Computed values

formula & system & method & remark & nuclear quadrupole coupling constant C_Q of ⁶⁷Zn [MHz] \\
\hline
a-In-Zn-O (cation ratio In:Zn = 1:5) & Zn atom (bonded to 4 O at 1.96 to 2.04 Å) (the lower in coupling of 2 such), pristine, quenched model 6 & r2SCAN with semicore states & such values missed their lab check; a learned potential made the glass; the sign means little, as η is near 1 & 15.8 \\